## hexagonal AlIn2P3 (P6_322)
vdW-DF3-opt2 results
remark: doubtful: the cell and its end members may not have kept one structure
AlP–InP mixing energy (P63/mmc endmembers as reference): 69.19 meV per atom

## trigonal AlIn5P6 (P-31m)
r2SCAN results
remark: doubtful: the cell and its end members may not have kept one structure
AlP–InP mixing energy (P63/mmc endmembers as reference): 35.78 meV per atom